1. Fe2Ni4MgHgN2 in No. 139: LDA (remark: doubtful: it includes the strain energy of another functional's geometry) mixing enthalpy with respect to P4/mmm FeNi2HgN and P4/mmm FeNi2MgN 6.668 meV per atom